Computed values

4H-SiC (P63mc), interstitial O next to interstitial O, 4H polytype, charge -1, spin 1/2, about C1 symmetry, nucleus: C with 4 Si at 1.86 to 1.90 Å, 2.92 Å from the atom with the most spin by DD-PBE0 on HSE06 geometries (remark: this charge is never the stable one) → isotropic ¹³C hyperfine coupling a 9.13 MHz, axial ¹³C hyperfine coupling b (A∥ = a + 2b) 3.40 MHz, net spin on the atom (in its Voronoi cell) 0.029 electrons